DFT results

The etch step (*O)3Si(CH3) + HF(g) → (*O)3SiF + CH4(g) (HF replacing CH3) on OH-terminated SiO$_{2}$(101) (α-cristobalite, single silanols, 4.9 OH nm⁻²) (1.63 nm² slab model) was studied in r2SCAN+rVV10, where its Si-F distance at the transition state (a bond that the reaction forms) equals 1.93 Å, its C-H distance at the transition state (a bond that the reaction forms) equals 1.27 Å, its scissile F–H bond length in the transition structure equals 1.26 angstrom, its scissile Si–C bond length in the transition structure equals 2.07 angstrom and its lower bound on the magnitude of the TS imaginary frequency equals 696 cm^-1.